Relaxed structures from a DFT study of Ga on Si's site near the interface of Si3N4 on the polar faces of Al0.25Ga0.75N

They can include metastable forms and reference structures, such as a clean host or a free molecule. Learned potentials proposed many of the starting structures, and made any amorphous part.

A periodic cell (Al20Ga56H21N146Si49, charge -1), relaxed in r2SCAN:
292
Lattice="11.4786 0 0 -0.4415 11.4701 0 -0.3003 -0.2072 23.7841" pbc="T T T"
H 7.176 10.261 0.011
N 10.125 1.142 0.503
N 9.095 4.335 0.719
N 4.241 11.019 0.736
N 6.91 1.933 0.808
N 3.747 2.669 0.827
N 6.005 4.986 0.828
N 0.661 3.394 0.897
N -0.175 6.559 0.919
N 5.148 7.991 0.926
N 2.023 8.822 0.892
N 10.466 9.614 0.881
N 1.562 0.346 0.956
N 8.203 7.325 0.972
N 7.389 10.368 0.997
N 3.002 5.762 1.07
Ga 8.672 2.434 1.243
Al 9.169 10.922 1.32
Ga 6.46 0.223 1.416
Ga 3.29 0.839 1.407
Al 0.326 1.597 1.386
Ga 5.601 3.137 1.41
Al 0.752 10.12 1.43
Ga 2.47 4.028 1.473
Ga 10.861 4.737 1.507
Ga 7.768 5.512 1.483
Al 4.677 6.224 1.498
Ga 1.673 6.994 1.474
Ga 9.996 7.841 1.508
Ga 6.887 8.588 1.549
Ga 3.8 9.283 1.475
N 9.152 10.897 3.248
N 0.294 1.69 3.308
N 8.722 2.469 3.271
N 6.461 0.161 3.371
N 3.432 0.907 3.37
N 5.595 3.278 3.373
N 2.507 3.997 3.434
N 10.894 4.766 3.411
N 7.763 5.503 3.408
N 4.766 6.291 3.412
N 10.004 7.819 3.428
N 3.825 9.281 3.417
N 0.787 10.03 3.351
N 1.662 7.068 3.46
N 6.871 8.576 3.464
Ga 1.63 0.396 3.923
Ga 6.933 1.968 3.929
Al 2.978 5.777 3.933
Ga 10.028 1.198 3.955
Ga 3.839 2.704 3.992
Ga 0.747 3.451 4.005
Ga 9.126 4.231 3.996
Al 6.024 5.013 3.993
Ga -0.111 6.555 4.034
Ga 8.235 7.303 4.029
Al 5.143 8.046 4.025
Al 2.072 8.819 4.017
Ga 10.477 9.63 3.975
Ga 7.387 10.395 3.974
Ga 4.28 11.1 4.027
N 1.654 0.431 5.901
N 10.048 1.2 5.91
N 6.942 1.927 5.908
N 3.853 2.716 5.939
N 9.197 4.269 5.941
N 6.059 5.01 5.877
N 2.956 5.805 5.867
N 5.141 8.104 5.906
N 2.121 8.829 5.918
N 10.488 9.634 5.919
N 7.374 10.428 5.93
N 0.732 3.507 5.957
N -0.084 6.527 5.984
N 8.271 7.33 5.957
N 4.326 11.101 5.985
Al 6.503 0.188 6.533
Ga 8.713 2.468 6.526
Ga 5.626 3.228 6.539
Ga 2.53 4.018 6.533
Al 10.937 4.768 6.541
Ga 7.82 5.526 6.523
Ga 4.729 6.291 6.522
Al 1.679 7.064 6.49
Ga 10.061 7.849 6.542
Ga 6.923 8.623 6.52
Al 3.851 9.343 6.53
Ga 3.414 0.933 6.563
Ga 0.342 1.704 6.566
Ga 0.79 10.122 6.558
Ga 9.16 10.896 6.556
N 6.512 0.206 8.439
N 10.966 4.772 8.434
N 1.705 7.079 8.379
N 3.903 9.318 8.417
N 3.4 0.986 8.523
N 0.391 1.685 8.533
N 8.731 2.489 8.464
N 5.61 3.272 8.498
N 2.592 3.989 8.494
N 7.797 5.538 8.454
N 4.807 6.302 8.482
N 10.075 7.898 8.482
N 6.919 8.617 8.461
N 0.821 10.178 8.524
N 9.181 10.908 8.502
Ga 9.173 4.299 9.036
Ga -0.062 6.591 9.015
Ga 8.286 7.345 9.021
Al 5.202 8.076 9.031
Ga 10.062 1.228 9.114
Ga 6.96 1.99 9.097
Al 3.882 2.739 9.1
Ga 0.822 3.501 9.134
Al 6.082 5.021 9.065
Ga 3.003 5.802 9.084
Ga 2.133 8.844 9.094
Ga 7.404 10.4 9.09
Ga 4.288 11.125 9.065
Al 1.696 0.443 9.158
Ga 10.532 9.684 9.179
N -0.022 6.649 10.934
N 8.33 7.375 10.928
N 5.212 8.084 10.914
N 3.908 2.753 10.992
N 9.188 4.32 10.954
N 6.12 5.004 10.962
N 2.966 5.847 11.028
N 7.43 10.415 11.048
N 4.265 11.055 11.004
N 1.677 0.46 11.066
N 10.061 1.308 11.051
N 7.042 1.993 11.065
N 0.822 3.496 11.135
N 2.182 8.81 11.05
N 10.547 9.761 11.186
Ga 10.966 4.871 11.513
Ga 6.468 0.179 11.576
Al 0.349 1.707 11.641
Al 8.789 2.594 11.592
Ga 5.665 3.23 11.629
Ga 7.859 5.617 11.604
Ga 4.777 6.28 11.569
Al 1.669 7.081 11.643
Ga 10.09 7.907 11.577
Ga 6.983 8.601 11.562
Al 3.93 9.275 11.576
Ga 3.461 0.963 11.71
Ga 2.624 4.057 11.756
Ga 0.935 10.127 11.814
Ga 9.135 11.037 11.755
H 0.221 1.483 13.212
H 3.646 1.11 13.272
N 6.158 0.083 13.412
N 8.977 2.99 13.395
N 10.813 5.24 13.42
N 8.09 5.779 13.523
N 5.031 6.149 13.471
N 1.408 7.207 13.504
N 9.995 7.851 13.467
N 7.001 8.306 13.454
N 4.083 8.744 13.515
N 3.046 4.279 13.602
N 5.643 3.18 13.738
N 1.573 9.9 13.718
N 9.084 0.041 13.772
H 6.624 3.44 13.906
H 0.012 4.578 13.85
H 4.287 9.681 13.904
Si 9.196 4.603 13.968
Si 8.415 7.429 14.007
Si 5.509 7.662 14.042
Si -0.201 6.879 14.064
H 0.486 2.694 14.211
Si 4.618 4.685 14.228
Si 2.385 8.426 14.236
H 9.388 11.018 14.339
Si 5.721 1.413 14.458
Si 7.033 11.228 14.451
Si 8.919 1.764 14.57
N 0.603 3.446 14.9
Si 2.228 3.927 15.035
Si 0.881 10.696 14.992
N 7.348 1.419 15.155
N 1.563 0.884 15.309
N 10.669 10.711 15.457
N 9.327 4.367 15.635
N 4.752 0.552 15.722
N 3.413 2.794 15.684
N 8.498 7.845 15.713
N 10.178 1.887 15.752
N -0.354 6.797 15.795
N 5.712 7.7 15.766
N 6.685 10.223 15.756
N 2.83 8.223 15.915
Si 10.731 3.49 16.033
N 4.776 4.88 15.989
N 2.07 5.363 16.05
Si -0.049 0.845 16.125
Si 3.086 1.215 16.071
H 9.118 5.099 16.303
Si 7.095 8.627 16.287
N 1.277 10.121 16.594
Si 9.844 7.537 16.746
Si 4.358 8.051 16.667
Si 5.396 10.976 16.731
Si 0.62 5.777 16.844
Si 4.54 3.379 16.867
H 6.487 2.213 16.984
Si 3.454 5.414 17.013
Si -0.362 10.208 17.074
Si 2.598 9.451 17.264
N 4.332 9.708 17.265
N -0.053 4.212 17.392
N 5.701 2.42 17.606
N 2.736 1.304 17.737
H 6.933 6.171 17.733
N 10.378 8.89 17.746
N -0.1 0.308 17.816
N 9.511 6.362 17.933
N 3.8 6.85 17.941
N 6.933 0.203 18.019
N 3.415 4.037 18.037
N 7.178 8.858 17.977
H 2.099 0.607 18.104
N 0.794 6.74 18.257
Si 2.591 2.704 18.739
Si 8.033 5.903 18.705
Si 7.472 10.44 18.709
H 9.019 2.763 18.934
Si 2.256 7.309 18.904
N 2.25 9.03 18.924
Si 5.968 1.328 19.012
N 9.96 2.36 18.955
Si -0.301 3.624 19.038
Si 10.74 6.442 19.169
Si 10.421 0.731 19.251
N 8.193 4.37 19.276
N 9.082 10.675 19.311
N 1.061 2.678 19.513
Si 6.673 8.202 19.53
Si 10.22 9.243 19.472
N 5.01 0.027 19.782
Si 4.428 6.421 19.889
N -0.302 5.047 19.983
N 5.059 8.025 20.038
N 3.606 2.401 20.066
N 5.348 4.979 20.108
N 7.62 6.934 20.089
N 6.72 9.849 20.141
N 2.765 6.38 20.243
N 10.082 7.693 20.164
N 6.247 2.525 20.269
Si 1.805 10.025 20.338
N 2.169 0.271 20.36
Si 7.019 4.08 20.351
N 0.087 9.808 20.398
Si 3.763 0.79 20.627
Si 4.766 3.43 20.632
Si 4.875 9.816 20.608
Si 1.099 1.537 20.859
N 10.989 0.848 21.041
H -0.272 10.595 20.957
Ga 1.208 5.767 21.112
Si 8.804 7.384 21.313
N 3.223 9.84 21.431
H 0.197 8.183 21.679
Si 7.329 10.129 21.753
N 8.357 0.323 21.979
N 7.245 4.288 22.11
N 0.571 7.366 22.142
N 8.325 8.809 22.118
N 5.577 10.181 22.234
N 4.037 0.933 22.321
H 7.542 0.859 22.293
N 1.615 2.356 22.312
N 4.417 3.675 22.304
Si 9.804 1.234 22.365
N 10.045 3.002 22.393
N 9.416 6.021 22.36
H 5.406 6.132 22.487
Si 8.872 4.362 22.718
N 0.621 4.927 22.668
Si 4.049 10.805 22.76
Si 3.345 2.403 22.878
Si 0.296 3.339 22.927
Si 5.696 4.726 22.863
Si -0.409 6.26 22.95
H 10.091 9.322 23.643
H 7.933 7.215 23.738
H 4.878 7.814 23.689
H 1.698 8.482 23.653

A periodic cell (Al20Ga56H21N146Si49, charge -3), relaxed in r2SCAN:
292
Lattice="11.4786 0 0 -0.4415 11.4701 0 -0.3003 -0.2072 23.7841" pbc="T T T"
H 7.178 10.265 0.014
N 10.106 1.167 0.508
N 9.065 4.34 0.719
N 4.223 11.039 0.734
N 6.888 1.948 0.826
N 3.723 2.695 0.815
N 5.983 5.009 0.81
N 0.644 3.429 0.872
N 5.13 8.009 0.924
N 2.002 8.839 0.945
N 10.447 9.631 0.915
N 1.544 0.361 0.971
N -0.23 6.543 1.018
N 8.183 7.343 0.992
N 7.372 10.386 1.003
N 2.972 5.786 1.123
Ga 8.656 2.446 1.224
Al 9.154 10.944 1.313
Ga 6.435 0.234 1.402
Ga 3.279 0.861 1.385
Al 0.311 1.628 1.359
Ga 5.578 3.164 1.383
Al 0.735 10.135 1.449
Ga 2.443 4.042 1.464
Ga 10.826 4.727 1.523
Ga 7.745 5.523 1.47
Al 4.663 6.241 1.486
Ga 1.629 7.013 1.493
Ga 9.969 7.862 1.542
Ga 6.866 8.606 1.545
Ga 3.778 9.3 1.463
N 0.282 1.706 3.298
N 8.708 2.477 3.272
N 9.139 10.91 3.253
N 6.447 0.168 3.369
N 3.423 0.918 3.363
N 5.581 3.291 3.364
N 2.492 4 3.435
N 10.876 4.761 3.434
N 7.751 5.511 3.408
N 4.76 6.304 3.41
N 3.815 9.291 3.419
N 0.771 10.048 3.373
N 1.643 7.078 3.487
N 9.984 7.835 3.463
N 6.857 8.588 3.466
Ga 1.62 0.414 3.91
Ga 10.018 1.211 3.947
Ga 6.919 1.977 3.909
Al 2.968 5.784 3.909
Ga 3.83 2.712 3.981
Ga 0.736 3.457 4.008
Ga 9.108 4.234 3.997
Al 6.013 5.021 3.984
Ga -0.13 6.557 4.035
Ga 8.215 7.309 4.03
Al 5.131 8.057 4.02
Al 2.061 8.83 4.015
Ga 10.463 9.647 3.984
Ga 7.375 10.406 3.968
Ga 4.268 11.108 4.018
N 1.651 0.436 5.897
N 10.047 1.202 5.908
N 6.937 1.928 5.899
N 3.851 2.716 5.933
N 9.19 4.269 5.945
N 6.055 5.011 5.872
N 2.955 5.804 5.859
N 5.136 8.106 5.904
N 2.118 8.834 5.919
N 10.484 9.639 5.928
N 7.37 10.43 5.928
N 0.73 3.507 5.961
N -0.091 6.526 5.99
N 8.263 7.331 5.961
N 4.322 11.102 5.982
Al 6.499 0.19 6.526
Ga 8.708 2.466 6.521
Ga 5.624 3.227 6.53
Ga 2.53 4.019 6.526
Al 10.933 4.766 6.538
Ga 7.814 5.525 6.52
Ga 4.725 6.29 6.515
Al 1.678 7.064 6.478
Ga 10.057 7.85 6.54
Ga 6.918 8.625 6.518
Al 3.848 9.345 6.526
Ga 3.411 0.934 6.558
Ga 0.34 1.703 6.566
Ga 0.789 10.125 6.555
Ga 9.156 10.899 6.555
N 6.516 0.2 8.432
N 10.971 4.763 8.431
N 7.8 5.531 8.449
N 1.713 7.073 8.369
N 3.909 9.312 8.412
N 3.405 0.977 8.519
N 0.397 1.675 8.533
N 8.736 2.481 8.459
N 5.615 3.266 8.49
N 2.598 3.982 8.487
N 4.814 6.296 8.475
N 10.082 7.893 8.48
N 6.924 8.613 8.458
N 0.828 10.171 8.52
N 9.187 10.902 8.5
Ga 9.178 4.292 9.034
Ga -0.054 6.583 9.009
Ga 8.292 7.337 9.015
Al 5.207 8.071 9.029
Ga 10.068 1.22 9.116
Ga 6.965 1.982 9.095
Al 3.889 2.73 9.095
Ga 0.83 3.492 9.132
Al 6.088 5.013 9.064
Ga 3.01 5.796 9.08
Ga 2.14 8.836 9.095
Ga 7.409 10.395 9.09
Ga 4.295 11.117 9.067
Al 1.703 0.432 9.16
Ga 10.54 9.68 9.184
N 9.2 4.307 10.947
N -0.003 6.633 10.923
N 8.346 7.357 10.915
N 5.227 8.074 10.906
N 10.073 1.293 11.049
N 3.924 2.735 10.98
N 6.136 4.987 10.955
N 2.982 5.833 11.017
N 2.199 8.795 11.045
N 7.445 10.405 11.042
N 4.281 11.04 11.002
N 1.69 0.438 11.063
N 7.057 1.978 11.055
N 0.837 3.479 11.127
N 10.564 9.749 11.184
Ga 10.98 4.856 11.512
Ga 6.483 0.166 11.585
Al 0.364 1.688 11.639
Al 8.802 2.582 11.59
Ga 5.678 3.211 11.633
Ga 7.873 5.606 11.615
Ga 4.794 6.268 11.569
Al 1.687 7.065 11.645
Ga 10.105 7.891 11.57
Ga 7.004 8.587 11.557
Al 3.946 9.259 11.59
Ga 3.473 0.948 11.71
Ga 2.642 4.041 11.755
Ga 0.958 10.102 11.841
Ga 9.149 11.022 11.769
H 0.243 1.448 13.205
H 3.639 1.084 13.265
N 6.183 0.067 13.415
N 8.997 2.974 13.385
N 10.835 5.216 13.408
N 10.024 7.835 13.447
N 7.043 8.293 13.432
N 8.122 5.768 13.525
N 5.066 6.137 13.455
N 1.435 7.174 13.497
N 4.116 8.719 13.51
N 3.088 4.253 13.58
N 5.675 3.15 13.71
N 1.616 9.85 13.729
N 9.11 0.014 13.772
H 0.038 4.554 13.842
H 6.657 3.401 13.885
H 4.305 9.649 13.921
Si 9.223 4.585 13.973
Si 8.451 7.424 14.018
Si 5.553 7.65 14.038
Si -0.178 6.859 14.058
H 0.539 2.665 14.191
Si 4.657 4.664 14.212
Si 2.432 8.366 14.269
H 9.415 10.993 14.341
Si 5.743 1.389 14.476
Si 7.056 11.212 14.465
Si 8.949 1.75 14.566
N 0.648 3.429 14.866
Si 2.276 3.909 15.029
Si 0.928 10.632 15.018
N 7.379 1.408 15.148
N 1.599 0.826 15.312
N 10.711 10.664 15.461
N 9.359 4.327 15.631
N 4.772 0.508 15.721
N 10.23 1.856 15.715
N 3.438 2.744 15.654
N 5.777 7.705 15.73
N 8.549 7.849 15.713
N -0.346 6.762 15.765
N 6.711 10.213 15.766
N 4.816 4.822 15.939
N 2.902 8.126 15.93
Si 10.781 3.46 16.016
N 2.132 5.34 16.027
Si -0.014 0.799 16.116
Si 3.111 1.177 16.081
H 9.165 5.052 16.316
Si 7.141 8.617 16.295
N 1.323 10.031 16.602
Si 4.447 7.974 16.711
Si 4.553 3.353 16.84
Si 0.67 5.753 16.808
Si 9.887 7.509 16.774
Si 5.391 10.924 16.753
H 6.509 2.193 16.988
Si 3.522 5.428 17.016
Si -0.314 10.173 17.091
Si 2.608 9.297 17.322
N 4.345 9.648 17.283
N 0 4.183 17.356
N 5.71 2.4 17.588
N 2.759 1.298 17.741
H 6.993 6.191 17.711
N -0.067 0.288 17.804
N 10.387 8.888 17.766
N 4.139 6.748 17.894
N 6.918 0.191 18.021
N 3.436 4.014 17.999
N 9.548 6.368 17.968
N 7.195 8.86 17.982
H 2.172 0.576 18.138
N 0.791 6.727 18.147
Si 2.579 2.718 18.72
Si 8.069 5.909 18.705
Si 7.472 10.444 18.712
N 9.943 2.347 18.88
H 9.004 2.761 18.93
Si 5.954 1.33 19.011
Si -0.332 3.639 19.01
N 2.197 9.027 18.981
Si 10.423 0.74 19.214
N 8.164 4.357 19.246
Si 10.837 6.468 19.23
N 9.079 10.697 19.3
Si 1.72 7.381 19.419
N 1.037 2.676 19.469
Si 6.659 8.21 19.534
Si 10.2 9.251 19.492
Si 4.398 6.463 19.684
N 4.985 0.039 19.782
N -0.426 4.996 19.991
N 5.042 8.07 20.02
N 3.566 2.429 20.077
N 5.354 4.998 20.082
N 7.586 6.926 20.098
N 6.719 9.866 20.142
N 2.827 6.31 20.231
N 10.016 7.726 20.189
N 6.21 2.535 20.26
Si 6.97 4.11 20.306
N 2.147 0.3 20.382
N 0.045 9.855 20.425
Si 1.767 10.05 20.359
Si 3.744 0.818 20.625
Si 4.732 3.48 20.603
Si 4.848 9.805 20.596
Si 1.084 1.586 20.839
N 10.97 0.9 21.027
H -0.319 10.651 20.963
Ga 1.125 6.061 21.176
Si 8.756 7.412 21.32
N 3.197 9.864 21.451
Si 7.3 10.153 21.752
H 0.036 8.317 21.866
N 8.342 0.355 21.974
N 7.224 4.294 22.093
H 7.52 0.907 22.233
N 8.266 8.825 22.158
N 5.556 10.212 22.232
N 4.009 0.962 22.328
Si 9.791 1.277 22.327
N 1.588 2.431 22.294
N 4.399 3.704 22.295
N 10.026 3.044 22.391
N 9.353 6.061 22.407
H 5.402 6.172 22.477
N 0.404 7.616 22.496
Si 8.839 4.39 22.7
N 0.558 5.048 22.675
Si 4.025 10.828 22.744
Si 5.68 4.76 22.821
Si 3.322 2.447 22.852
Si 0.276 3.436 22.887
Si -0.501 6.337 23.041
H 4.864 7.83 23.685
H 1.557 8.466 23.705
H 10.118 9.304 23.678
H 7.932 7.237 23.758

A periodic cell (Al20Ga56H21N146Si49, charge +1), relaxed in HSE06:
292
Lattice="11.4786 0 0 -0.4415 11.4701 0 -0.3003 -0.2072 23.7841" pbc="T T T"
H 7.188 10.3 0.018
N 10.145 1.176 0.5
N 9.093 4.348 0.722
N -0.156 6.65 0.748
N 4.259 11.039 0.739
N 6.925 1.95 0.812
N 3.76 2.693 0.816
N 6.006 5.001 0.815
N 1.579 0.391 0.932
N 0.684 3.466 0.862
N 5.162 8.017 0.929
N 2.04 8.869 0.86
N 10.481 9.661 0.872
N 3.013 5.797 1.002
N 8.212 7.348 0.969
N 7.408 10.391 1
Ga 8.675 2.452 1.281
Al 9.183 10.956 1.341
Ga 6.48 0.246 1.44
Ga 3.307 0.867 1.417
Al 0.35 1.646 1.38
Ga 5.617 3.154 1.421
Ga 1.693 7.027 1.435
Al 0.763 10.174 1.437
Ga 2.505 4.068 1.473
Ga 10.868 4.796 1.471
Ga 7.762 5.538 1.485
Al 4.682 6.249 1.493
Ga 10.006 7.885 1.48
Ga 3.828 9.311 1.502
Ga 6.898 8.614 1.567
N 0.311 1.729 3.292
N 8.738 2.492 3.278
N 0.804 10.061 3.341
N 9.168 10.923 3.254
N 6.475 0.183 3.381
N 3.446 0.933 3.368
N 5.609 3.299 3.372
N 2.523 4.033 3.419
N 10.906 4.814 3.364
N 7.772 5.527 3.4
N 4.769 6.312 3.401
N 1.67 7.098 3.41
N 10.023 7.84 3.394
N 3.839 9.306 3.424
N 6.886 8.598 3.47
Ga 1.645 0.429 3.93
Ga 6.946 1.99 3.947
Al 2.987 5.809 3.942
Ga 10.05 1.224 3.962
Ga 3.852 2.732 3.997
Ga 0.759 3.492 3.993
Ga 9.143 4.262 3.99
Al 6.033 5.035 3.996
Ga -0.096 6.588 4.031
Ga 8.253 7.324 4.028
Al 5.157 8.065 4.033
Al 2.085 8.843 4.017
Ga 10.493 9.65 3.974
Ga 7.4 10.417 3.99
Ga 4.293 11.126 4.042
N 1.666 0.45 5.898
N 10.065 1.218 5.908
N 6.955 1.945 5.913
N 3.863 2.736 5.936
N 0.743 3.531 5.94
N 9.214 4.289 5.929
N 6.071 5.03 5.876
N 2.965 5.829 5.863
N 5.156 8.119 5.908
N 2.131 8.844 5.912
N 10.503 9.648 5.912
N 7.389 10.443 5.936
N -0.069 6.547 5.971
N 8.289 7.348 5.951
N 4.337 11.118 5.99
Al 6.517 0.203 6.542
Ga 8.73 2.486 6.527
Ga 5.637 3.247 6.542
Ga 2.54 4.038 6.532
Al 10.951 4.788 6.542
Ga 7.835 5.544 6.523
Ga 4.741 6.309 6.527
Al 1.691 7.083 6.5
Ga 10.075 7.865 6.549
Ga 6.937 8.637 6.526
Al 3.864 9.355 6.534
Ga 3.425 0.952 6.567
Ga 0.356 1.725 6.565
Ga 0.803 10.139 6.56
Ga 9.176 10.912 6.559
N 6.526 0.214 8.444
N 10.978 4.784 8.435
N 1.715 7.09 8.386
N 3.915 9.324 8.421
N 3.413 0.995 8.523
N 0.405 1.696 8.53
N 8.745 2.5 8.463
N 5.622 3.282 8.498
N 2.602 4.003 8.49
N 7.811 5.548 8.455
N 4.817 6.312 8.484
N 10.087 7.906 8.487
N 6.933 8.623 8.465
N 0.835 10.187 8.524
N 9.196 10.915 8.504
Ga 9.185 4.306 9.038
Ga -0.051 6.601 9.021
Ga 8.298 7.354 9.03
Al 5.216 8.085 9.037
Ga 10.077 1.237 9.109
Ga 6.974 1.999 9.093
Al 3.892 2.75 9.096
Ga 0.835 3.51 9.13
Al 6.095 5.03 9.065
Ga 3.015 5.813 9.087
Ga 2.145 8.853 9.1
Ga 7.417 10.405 9.09
Ga 4.301 11.132 9.062
Al 1.709 0.453 9.158
Ga 10.546 9.692 9.182
N -0.013 6.651 10.943
N 8.343 7.377 10.941
N 5.228 8.085 10.927
N 10.075 1.307 11.048
N 3.92 2.756 10.99
N 9.2 4.32 10.961
N 6.132 5.006 10.963
N 2.977 5.85 11.033
N 4.277 11.053 11.002
N 1.694 0.46 11.072
N 7.053 1.99 11.063
N 0.833 3.5 11.131
N 2.191 8.812 11.062
N 7.443 10.411 11.052
N 10.56 9.759 11.194
Ga 10.978 4.87 11.508
Ga 6.481 0.176 11.567
Al 0.362 1.709 11.632
Al 8.801 2.589 11.585
Ga 5.679 3.23 11.616
Ga 7.87 5.617 11.601
Ga 4.789 6.278 11.568
Al 1.679 7.08 11.648
Ga 10.101 7.908 11.588
Ga 6.997 8.601 11.576
Al 3.94 9.274 11.576
Ga 3.481 0.966 11.698
Ga 2.634 4.057 11.744
Ga 9.148 11.038 11.739
Ga 0.945 10.129 11.816
H 0.242 1.472 13.207
H 3.708 1.12 13.275
N 6.161 0.06 13.404
N 8.99 2.969 13.396
N 10.825 5.229 13.428
N 8.103 5.767 13.527
N 5.044 6.129 13.476
N 1.415 7.188 13.522
N 10.005 7.839 13.486
N 7.014 8.292 13.482
N 4.088 8.722 13.535
N 3.056 4.262 13.601
N 5.646 3.16 13.74
N 1.569 9.875 13.748
N 9.085 0.03 13.779
H 0.022 4.564 13.841
H 6.625 3.412 13.916
Si 9.206 4.585 13.95
H 4.297 9.66 13.913
Si 8.429 7.408 14.017
Si 5.517 7.638 14.046
Si -0.194 6.864 14.067
H 0.505 2.656 14.196
Si 4.626 4.661 14.219
Si 2.395 8.407 14.244
H 9.371 10.996 14.338
Si 5.708 1.39 14.434
Si 7.029 11.216 14.444
Si 8.915 1.742 14.567
N 0.618 3.407 14.888
Si 2.239 3.899 15.022
Si 0.865 10.642 15.028
N 7.338 1.398 15.15
N 1.54 0.833 15.346
N 10.655 10.649 15.525
N 9.338 4.338 15.618
N 4.751 0.523 15.717
N 3.408 2.759 15.681
N 8.518 7.823 15.746
N 10.179 1.85 15.761
N -0.347 6.782 15.822
N 5.724 7.67 15.781
N 6.686 10.207 15.754
N 2.839 8.19 15.941
Si 10.739 3.453 15.989
N 4.773 4.849 15.99
Si 3.087 1.177 16.061
N 2.074 5.329 16.055
Si -0.064 0.795 16.151
H 9.114 5.063 16.279
Si 7.101 8.616 16.273
N 1.271 10.072 16.633
Si 4.373 8.03 16.676
Si 5.402 10.957 16.719
Si 4.541 3.343 16.85
Si 0.625 5.735 16.828
Si 9.862 7.52 16.772
H 6.466 2.148 16.951
Si 3.461 5.38 17.01
Si -0.353 10.168 17.133
Si 2.615 9.42 17.269
N 4.342 9.684 17.28
N -0.068 4.176 17.365
N 5.7 2.379 17.59
N 2.755 1.252 17.735
H 6.962 6.144 17.734
N -0.1 0.265 17.864
N 10.41 8.834 17.861
N 6.944 0.183 18.024
N 3.425 4.003 18.036
N 9.537 6.382 18.009
N 3.804 6.813 17.971
N 7.181 8.857 17.97
H 2.089 0.575 18.082
N 0.817 6.661 18.286
Si 2.612 2.655 18.712
Si 8.05 5.875 18.713
Si 7.478 10.424 18.709
N 9.942 2.289 18.945
Si 2.267 7.285 18.913
N 2.248 8.999 18.944
Si 5.966 1.306 18.995
H 9.009 2.704 18.972
Si -0.315 3.516 18.96
Si 10.798 6.316 19.148
Si 10.433 0.686 19.293
N 8.225 4.369 19.327
N 9.097 10.62 19.373
N 1.076 2.649 19.486
Si 6.672 8.215 19.508
Si 10.266 9.252 19.551
N 5.013 0.006 19.788
Si 4.438 6.396 19.863
N -0.319 4.907 19.951
N 7.717 7.002 20.032
N 5.075 7.997 20.046
N 3.602 2.388 20.064
N 5.367 4.968 20.092
N 6.726 9.841 20.145
N 6.24 2.508 20.246
N 2.759 6.359 20.279
Si 1.852 10.029 20.344
N 2.178 0.262 20.365
Si 7.02 4.045 20.356
N 10.32 7.54 20.429
N 0.12 9.788 20.493
Si 3.775 0.786 20.63
Si 4.77 3.418 20.615
Si 4.889 9.817 20.616
Si 1.116 1.537 20.859
Ga 1.29 5.371 20.881
H -0.227 10.614 21.011
N 11.012 0.834 21.062
Si 8.716 7.331 21.374
N 3.238 9.829 21.448
N -0.107 7.363 21.457
H 0.298 8.291 21.582
Si 7.337 10.131 21.756
N 8.39 0.307 22.004
N 7.216 4.234 22.11
N 8.335 8.79 22.11
N 5.593 10.184 22.232
H 7.579 0.83 22.348
N 4.035 0.936 22.32
N 1.624 2.421 22.278
N 4.404 3.685 22.277
N 9.317 5.949 22.331
Si 9.831 1.231 22.408
N 10.064 3.015 22.392
H 5.422 6.126 22.458
N 0.637 5.016 22.566
Si 8.823 4.295 22.737
Si -0.528 6.222 22.8
Si 4.072 10.822 22.776
Si 3.356 2.416 22.875
Si 0.307 3.394 22.913
Si 5.682 4.72 22.858
H 1.838 8.67 23.63
H 10.102 9.39 23.637
H 7.909 7.246 23.741
H 4.893 7.841 23.694
